Simulation summary

| Crystal | Symmetry | Theory | Optical reflectivity R at 450 nm [%] | Optical reflectivity R at 550 nm [%] | Optical reflectivity R at 633 nm [%] | Optical reflectivity R at 650 nm [%] |
|---|---|---|---|---|---|---|
| intermetallic ZnInAl | P21/m | DFT (r2SCAN) | 82 | 81 | 80 | 79 |
| intermetallic MgHfIr2 | Fm-3m | DFT (r2SCAN) | 44 | 53 | 67 | 68 |
| HfZr2Rh5 | Pbam | DFT (r2SCAN) | 50 | 52 | 56 | 57 |
| intermetallic TaRhPtCu | I-4m2 | DFT (r2SCAN) | 54 | 52 | 51 | 51 |